We ran r2SCAN+rVV10 on a neutral Pb monovacancy (VPb) (site 2 of 4) in Pb$_7$SeTe$_6$ (space group I4/mmm) (28-atom cell, chemical potentials of the pure elements) (remark: doubtful: it includes the strain energy of another functional's geometry) and found that its E$_{form}$ is 2.1 eV.
We ran DFT (r2SCAN) on a Mg-for-Ag substitution (MgAg) (next to 8 Ag and 4 Ga) in ordered Ag$_3$Ga$_{0.5}$Al$_{0.5}$ (space group P4/mmm) (site fraction 1/24) (remark: doubtful) and found that its ΔE$_{sub}$ is -0.4 eV.
We ran DFT (r2SCAN) on Ta substituting for Nb (4-fold site) in KNb3O8 (space group P21/m) (1 in 12) and found that its a is 3.799 Å, its b-axis length is 8.949 Å, its c is 10.84 Å, its average of the 4 shortest interatomic distances from the doping site is 1.903 Å and its change in cell volume per atom is -0.048 %.
We ran DFT (r2SCAN) on a neutral lattice vacancy (VRu) in hcp Ru (36-atom cell, chemical potentials of the pure elements) and found that its E$_{form}$ is 2.8 eV.